## PbTiO₃ (space group P4mm), pressurized to 4 GPa
DFT-PBEsol results
calculated smallest direct gap: 1.824 eV

## TiWN (space group P4/nmm)
PET-MAD-S 1.6 (machine-learned potential) results
C44: 102.7 GPa
νH: 0.299
polycrystalline longitudinal sound velocity: 5.566 km s⁻¹
S-wave velocity of the polycrystalline material: 2.982 km s⁻¹
θD^el: 433.5 K

## Al₂GaP₂As (space group I-4m2)
DFT-PBEsol results
mean atomic volume: 21.1 Å^3/atom

## Zr₂HfCN₂ (space group I4/mmm)
PET-OMAD-S (machine-learned potential) results
C44: 114.8 GPa
νH: 0.242
polycrystalline longitudinal sound velocity: 6.832 km s⁻¹
S-wave velocity of the polycrystalline material: 3.983 km s⁻¹
θD^el: 575.5 K

## Pd2Si (space group Fm-3m)
DFT-PBEsol results
remark: doubtful
electronic DOS in a window of about ±0.2 eV centered on the Fermi energy: 0.579 states/eV per atom
average Fermi velocity: 5.601 10⁵ m/s
(ρλ)_avg over directions: 8.080 10⁻¹⁶ Ω m²

## IrPtSi2 (space group P4/mmm)
DFT-PBEsol results
calculated band gap: 0.00 eV

## rock-salt SrO (space group Fm-3m), +2.25% biaxial strain in the (001) plane, other dimensions held
GLLB-SC results
remark: doubtful
direction-averaged hole mass mh (harmonic mean): 1.206 m_0

## CaCN2 (space group R-3m)
DFT-PBE results
calculated smallest direct gap: 4.366 eV